crystal  symmetry  case  functional  result
WMoC  #156  uniaxial strain ∥ [11̄00]: -3%  DFT-LDA  DOS within ~0.2 eV of E_F 0.480 states/eV per atom; Fermi-surface average of v_F 6.558 10⁵ m/s
Pt₄GeV  #187  (0001) plane strained biaxially by +2.4%  DFT-LDA  DOS within ~0.2 eV of E_F 0.928 states/eV per atom; spin polarisation near the Fermi level 27.11 %; maximum local spin moment 0.980 μB
Ge₂SbGaTe₅  #156  (0001) plane strained biaxially by +0.5%  DFT-LDA  DOS within ~0.2 eV of E_F 0.275 states/eV per atom; strain energy per atom 0.216 meV per atom; average in-plane normal stress (+ tensile, − compressive) 0.339 GPa
SrHfNi2Sb2  R3m  -  DFT (PBEsol)  DOS within ~0.2 eV of E_F 0.225 states/eV per atom
Ti₆GaBSb  #174  uniaxial strain ∥ [0001]: -1%  DFT-LDA  DOS within ~0.2 eV of E_F 0.681 states/eV per atom
TiVO₄  #65  -  DFT-LDA  DOS within ~0.2 eV of E_F 0.496 states/eV per atom; spin polarisation near the Fermi level 82.48 %; maximum local spin moment 0.756 μB
LiMg₂  #164  uniaxial strain ∥ [112̄0]: +0.75%  PBE+D3(BJ)  DOS within ~0.2 eV of E_F 0.430 states/eV per atom
FeNi₃ZnAl₃  #99  -  WC  DOS within ~0.2 eV of E_F 0.646 states/eV per atom
yttrium nickel borocarbide  #139  -  DFT (PBE)  DOS within ~0.2 eV of E_F 0.493 states/eV per atom
fluorite-type CoSi2  Fm-3m  +3% biaxial strain in the (001) plane  r2SCAN meta-GGA  DOS within ~0.2 eV of E_F 0.338 states/eV per atom; Fermi-surface average of v_F 7.531 10⁵ m/s
titanium monosilicide  #65  uniaxial strain ∥ [001]: +1%  DFT (PBEsol)  DOS within ~0.2 eV of E_F 0.565 states/eV per atom; Fermi-surface average of v_F 4.664 10⁵ m/s; strain energy per atom 0.668 meV per atom; uniaxial stress (tension positive) 1.687 GPa
La2BiAlO6  P4/mmm  -  WC  DOS within ~0.2 eV of E_F 0.228 states/eV per atom
SrEu3O4  Pm-3m  on the lattice of BaEu3O4  DFT (PBEsol)  DOS within ~0.2 eV of E_F 0.531 states/eV per atom; spin polarisation near the Fermi level 88.87 %; maximum local spin moment 6.731 μB
Sc₃Ta₃Bi₂  #38  external pressure of 2 GPa  r2SCAN meta-GGA  DOS within ~0.2 eV of E_F 0.886 states/eV per atom
YHf₂Zr  #25  uniaxial strain ∥ [001]: +3.6%  PW91  DOS within ~0.2 eV of E_F 0.877 states/eV per atom; Fermi-surface average of v_F 2.794 10⁵ m/s
Nb  Im-3m  -  r2SCAN meta-GGA  DOS within ~0.2 eV of E_F 1.450 states/eV per atom; Fermi-surface average of v_F 5.860 10⁵ m/s
Co₄MgGe  #187  -  PW91  DOS within ~0.2 eV of E_F 1.637 states/eV per atom; spin polarisation near the Fermi level -59.85 %; maximum local spin moment 1.235 μB
LaNbCoAu  #38  cell parameters taken from LaZrCoAu  r2SCAN meta-GGA  DOS within ~0.2 eV of E_F 0.977 states/eV per atom; Fermi-surface average of v_F 2.792 10⁵ m/s
Au2In  P63/mmc  -  RPBE  DOS within ~0.2 eV of E_F 0.238 states/eV per atom
Ag₃AuCu₂Sn₂  #6  (010) plane strained biaxially by +3%  PW91  DOS within ~0.2 eV of E_F 0.275 states/eV per atom; average in-plane normal stress (+ tensile, − compressive) 2.413 GPa
PdCoSi₄  #166  external pressure of 1.5 GPa  DFT-LDA  DOS within ~0.2 eV of E_F 0.178 states/eV per atom
HfPtTe₄  #10  external pressure of 2 GPa  r²SCAN+D3(BJ)  DOS within ~0.2 eV of E_F 0.309 states/eV per atom
Mn₆SnGeC₂  #123  -  DFT-LDA  DOS within ~0.2 eV of E_F 0.747 states/eV per atom; spin polarisation near the Fermi level -40.52 %; maximum local spin moment 0.902 μB
Sr₂VNbO₆  #123  (001) plane strained biaxially by -2.25%  DFT (PBE)  DOS within ~0.2 eV of E_F 0.319 states/eV per atom; spin polarisation near the Fermi level 47.49 %; maximum local spin moment 1.089 μB; strain energy per atom 13.43 meV per atom; average in-plane normal stress (+ tensile, − compressive) -7.767 GPa
CGSe  #31  +2% (100) biaxial strain, out-of-plane dimension fixed  DFT (PBEsol)  DOS within ~0.2 eV of E_F 0.059 states/eV per atom; strain energy per atom 7.925 meV per atom; average in-plane normal stress (+ tensile, − compressive) 2.654 GPa
hcp copper  -  -  WC  DOS within ~0.2 eV of E_F 0.324 states/eV per atom; Fermi-surface average of v_F 9.655 10⁵ m/s
L1₀-ordered AuAg  -  uniaxial strain ∥ [100]: -1.5%  PBE+D3(BJ)  DOS within ~0.2 eV of E_F 0.253 states/eV per atom; Fermi-surface average of v_F 12.95 10⁵ m/s; strain energy per atom 1.394 meV per atom; uniaxial stress (tension positive) -2.304 GPa
Hf₂Ti₂CN₃  #8  (001) plane strained biaxially by +1.6%  DFT (PBE)  DOS within ~0.2 eV of E_F 0.371 states/eV per atom; strain energy per atom 8.955 meV per atom; average in-plane normal stress (+ tensile, − compressive) 8.109 GPa
Ti2W3CN4  P3m1  -1.5% biaxial strain in the (0001) plane  DFT (PBEsol)  DOS within ~0.2 eV of E_F 0.381 states/eV per atom; strain energy per atom 11.81 meV per atom; average in-plane normal stress (+ tensile, − compressive) -12.75 GPa
SrCaVO4  I4mm  -  DFT (PBE)  DOS within ~0.2 eV of E_F 0.298 states/eV per atom; spin polarisation near the Fermi level 81.75 %; maximum local spin moment 0.730 μB
PtPdNi₂Ge₄  #6  (001) plane strained biaxially by -2.4%  DFT (PBEsol)  DOS within ~0.2 eV of E_F 0.299 states/eV per atom; strain energy per atom 13.17 meV per atom; average in-plane normal stress (+ tensile, − compressive) -5.936 GPa
AuAgZn₂  #225  cell parameters taken from AuCuZn₂  DFT (PBE)  DOS within ~0.2 eV of E_F 0.229 states/eV per atom; Fermi-surface average of v_F 14.52 10⁵ m/s